First-principles data

HfZrTi₂O₈ [No. 82]; PBEsol (remark: doubtful: the cell and its end members may not have kept one structure); ΔE_mix vs. I4̄2m HfZr₃O₈ and I4̄2m HfTi₃O₈ -49.30 meV atom⁻¹